HfTi2SiO8 (space group Imm2)
functional: PBEsol
average volume per atom: 10 A^3/atom

SrInB2O6 (space group R-3), Si_B, 1 out of 8
functional: r2SCAN
a-axis length: 4.966 Å
length of lattice vector c: 17.32 Å
⟨dNN⟩ (dopant site, 3-fold coordination): 1.677 Å
relative change in mean atomic volume: -1.406 %

GdAu2In (space group Fm-3m)
functional: HSE06
remark: doubtful: it includes the strain energy of another functional's geometry
formation energy: -0.7 eV per atom

ordered Mg0.25Zn0.75CN2 (space group C2)
functional: PET-OMat-S (machine-learned potential)
average volume per atom: 14 A^3/atom

CsSc3Cu2Te6 (space group C2/m), neutral Sc_Te (next to 3 Cu and 2 Sc), pure-element reservoirs, 36-atom supercell
functional: r2SCAN
remark: doubtful
ΔEf: 3.4 eV

chalcopyrite silver gallium telluride, Ti_Ag, 1 out of 8
functional: r2SCAN
remark: doubtful: the moment doesn't fit the electron count, so bands are partly filled on this k-mesh
total spin magnetic moment of the cell: 2.777 μ_B
highest spin moment of any atom: 1.674 μ_B

MnFe3Ni8 (space group C2), Zn_Fe (next to 12 Ni), 1 out of 12
functional: r2SCAN
average DOS within approximately ±0.4 eV of the Fermi level: 0.665 states/eV per atom
degree of spin polarisation around EF: -55.95 %
total spin magnetic moment of the cell: 68.59 μ_B
highest spin moment of any atom: 3.624 μ_B

TaWSe3Te (space group Imm2), neutral Va_W, pure-element reservoirs, 24-atom supercell
functional: SG4
remark: doubtful: it includes the strain energy of another functional's geometry
ΔEf: 3.2 eV

RhPd5 (space group Cmmm), (010) surface, 11.6 Å film
functional: WC
calculated energy gap: 0.0 eV

BaMgAu2Al2 (11-20) (space group P-3m1), d_slab = 9.0 Å
functional: PBEsol
surface energy σ: 0.9 J/m^2

MgOsO4 (space group P2/c)
functional: PBEsol
average volume per atom: 11 A^3/atom

TaCo2In (space group Fm-3m), Sn_In, with 12.5% tin
functional: r2SCAN
a-axis length: 6.130 Å
⟨dNN⟩ (dopant site, 8-fold coordination): 2.638 Å
relative change in mean atomic volume: 0.115 %

ordered CdS0.25Se0.75 (space group Pmm2), neutral Va_Cd (next to 2 S and 2 Se), pure-element reservoirs, 32-atom supercell
functional: HSE06
remark: doubtful: it includes the strain energy of another functional's geometry
ΔEf: 4.8 eV

Zr8C4O3 (space group C2/m), neutral Va_C (site 1 of 3), pure-element reservoirs, 30-atom supercell
functional: PET-MAD-S 1.6 (machine-learned potential)
ΔEf: 2.6 eV

BaPd2P4 (space group I4/mmm)
functional: PET-OMat-S (machine-learned potential)
average volume per atom: 20 A^3/atom

Cu2SiS3 (110) (space group Cmc2_1), d_slab = 5.4 Å
functional: HISS
ionization potential (IP): 6.5 eV